Task: estimate the DFT-HSE06 result for a (001) slab of scandium aluminate perovskite (Pnma) (terminated by O over 2 O and Sc, from the bulk band edges).
Answer: conduction band minimum below the vacuum level 0.78 eV

Q: What does DFT-r2SCAN give for a (101) slab of BiBaO2Cl (Cmcm) (terminated by 0.5 Cl (out of BaBiCl) over O, BaBiCl0.5 (out of BaBiCl) and O, from the bulk band edges)?
A: The conduction band minimum below the vacuum level is 2.25 eV.

Q: What does DFT-HSE06 give for a (001) slab of Al2GaCu3Se6 (C2) (terminated by CuGaSe2 over CuAlSe2 and CuGaSe2, from the bulk band edges)?
A: The conduction band minimum below the vacuum level is 3.86 eV.

Task: estimate the DFT-HSE06 result for a (001) slab of Rh2BaGe4S6 (Pbca) (terminated by GeS over Ge, from the bulk band edges).
Answer: conduction band minimum below the vacuum level 3.54 eV